DFT results

GW (G0W0@r2SCAN) run on monoclinic YMoN3 (No. 15) finished: calculated bandgap energy = 3.1 eV
r2SCAN+rVV10 run on rhombohedral PbAc2Br2 (No. 166) finished: actinium 5f band centre (filled states only, valence band top at zero) = -2.62 eV, 4p-projected electron count per Br site in the occupied bands = 5.3, bromine 4p band centre (filled states only, valence band top at zero) = -4.51 eV
r²SCAN run on orthorhombic Zr2Se (No. 58) finished: orbital-resolved DOS at EF for Zr 4d (eV⁻¹ per Zr atom) = 0.80, orbital-resolved DOS at EF for Se 4p (eV⁻¹ per Se atom) = 0.053
r²SCAN run on La3Pd8Zn3 (C2/m) finished: NN Pd–Zn separation = 2.53 Å, NN La–Pd separation = 3.00 Å
r²SCAN run on tetragonal Sr2Zn4Sn3Bi (No. 115) finished: orbital-resolved DOS at EF for Sr 4d (eV⁻¹ per Sr atom) = 0.14, orbital-resolved DOS at EF for Zn 3d (eV⁻¹ per Zn atom) = 0.007, orbital-resolved DOS at EF for Sn 5s (eV⁻¹ per Sn atom) = 0.022, orbital-resolved DOS at EF for Sn 5p (eV⁻¹ per Sn atom) = 0.34, orbital-resolved DOS at EF for Bi 6s (eV⁻¹ per Bi atom) = 0.037, orbital-resolved DOS at EF for Bi 6p (eV⁻¹ per Bi atom) = 0.27
r²SCAN run on cubic Sr4Ru6O18Cl (No. 197) finished: G = 42.7 GPa, Young's modulus (Y) = 111 GPa, Poisson's ratio (μ) = 0.30, calculated density = 5.35 g/cm3, incompressibility K = 90.4 GPa, universal anisotropy = 0.48
r²SCAN run on rhombohedral CaLaY2In4 (No. 166) finished: 5d-projected electron count per La site in the occupied bands = 2.4, band center ε_5d − EF of occupied La states = -2.03 eV, 4f-projected electron count per La site in the occupied bands = 0.1, band center ε_4f − EF of occupied La states = -1.13 eV, 4d-projected electron count per Y site in the occupied bands = 2.0, band center ε_4d − EF of occupied Y states = -1.94 eV
r²SCAN run on monoclinic Ca2AgAu3 (No. 8) finished: calculated band-gap energy (incl. SOC) = 0.00 eV
r²SCAN run on orthorhombic CaIn2Ga4 (No. 63) finished: Vzz(Ca) = 0.35 ×10²¹ V/m², asymmetry parameter of the electric field gradient at Ca = 0.88, magnitude of CQ(Ca) = 0.348 MHz, highest pure quadrupole resonance frequency of calcium = 0.068 MHz, Vzz(In) = -12.8 ×10²¹ V/m², asymmetry parameter of the electric field gradient at In = 0.48
r²SCAN run on monoclinic Y2ZnSi2 (No. 12) finished: D(EF) = 0.54 per eV per atom
r2SCAN+rVV10 shifted to the HSE06 gap run on orthorhombic C6H2K2N2O4 (No. 62) finished: refractive index in the long-wavelength limit = 1.71, clamped-ion dielectric permittivity ε(∞) = 2.92, n(589 nm) = 1.74, long-wavelength birefringence = 0.311, birefringence at 589 nm = 0.337, Abbe's number = 30
r2SCAN+rVV10 run on monoclinic K2TiBr4F2 (No. 12) finished: effective mass of electrons along the crystallographic b axis = 1.3 m_0, electron effective mass at 5° from [10−1] = 19 m_0